* alpha-cristobalite SiO2 (101) surface carrying 4.9 × 10¹⁴ single silanols/cm², band of the Si-O stretch of OH bonded to Hf and Si (mixed with the torsion of OH bonded to Si; 2 modes per cell) at the reacting site before the step Hf-O-H* + InMe3 → Hf-O-InMe2* + CH4 (earlier: HfCl4 binds at O-H and loses Cl as HCl, then H2O replaces the grafted group's Cl with OH, releasing HCl (three times)), in-plane cell area of 1.6 nm²: r²SCAN+rVV10 (remark: such values missed their lab check in r2SCAN+rVV10) intensity-weighted average harmonic wavenumber 843 1/cm, harmonic freq. (deuterated, H → D) 731 1/cm